Task: estimate the r²SCAN ΔSCF on r²SCAN+rVV10 geometries result for a C atom (in a molecule with no bond to the surface; bonded to H and 2 C) of intact adsorbed acetylacetone (enol) on SiO2(101) (α-cristobalite, OSiMe3: 2.4 nm⁻², OH: 2.4 nm⁻²) (surface coverage 0.61 nm⁻²) (remark: not checked against measurements; one of several forms of this termination; at best metastable, as a reacted form is lower).
Answer: C 1s XPS chemical shift vs. C bonded to H and 2 C in the free acetylacetone (Hacac) molecule -0.33 eV, initial-state part of the C 1s shift (relative to C bonded to H and 2 C in gaseous Hacac) 0.47 eV and final-state (screening) part of the C 1s shift (relative to C bonded to H and 2 C in gaseous Hacac) -0.80 eV

Task: estimate the HSE06 ΔSCF on r²SCAN+rVV10 geometries result for a C atom (in C4H12NSi; bonded to 3 H and N; one of 2 alike) of reacted SiMe2(NMe2)2 (split into C4H12NSi (on Hf and O) and C2H6N (on Hf)) on bare monoclinic HfO2(-111) (coverage 0.76 per nm²) (remark: not checked against measurements; other products may be lower).
Answer: ΔBE(C 1s) relative to C bonded to 3 H and 1 N in Me2Si(NMe2)2(g) 0.32 eV